{"formula": "CuPt9Rh2", "sg": "P4/mmm", "xc": "DFT (r2SCAN)", "E_form [eV atom⁻¹]": -0.1}
{"formula": "Cr2Na2Se6U", "sg": "C2/m", "xc": "DFT (r2SCAN)", "electron effective mass along [010] [mₑ]": 0.78, "conduction-band effective mass at 2° from the a axis [mₑ]": 0.83, "electron effective mass at 2° from the normal to the ab plane [mₑ]": 5.0}